Simulation summary

crystal; method; remark; log10 of the forward rate constant in s⁻¹ (200 °C); log10 of the forward rate constant in s⁻¹ (300 °C); log10 of the forward rate constant in s⁻¹ (400 °C); log10 of the backward rate constant in s⁻¹ (300 °C, per site at unit coverages)
the reaction SiH3SiH* → SiH3* + SiH* on Si-terminated MnP-type RhSi(011) (axes b < a < c); harmonic transition-state theory on rev-vdW-DF2; this method missed its lab check on barriers; 6.8; 7.9; 8.6; 4.2